DFT results

Task: estimate the GLLB-SC result for Ca2HgF6 [Immm].
Answer: electron effective mass m* 0.91 m_e

Q: What does PBEsol give for CuRb2KO2 [#139]?
A: The electron effective mass m* is 1.23 m_e.

Q: What does OFR2 give for CaSrSi [#216]?
A: The electron effective mass m* is 0.48 m_e.

Q: What does TASK give for Al2IClBr4 [#1]?
A: The electron effective mass m* is 1.04 m_e.